Simulation summary

AM05 gives lutetium manganese nickel germanide (LuMnNiGe₂) (I4̄m2) (remark: doubtful: it includes the strain energy of another functional's geometry) an energy of mixing from LuMn2Ge2 and LuNi2Ge2 in the I4/mmm structure of 49.79 meV/atom.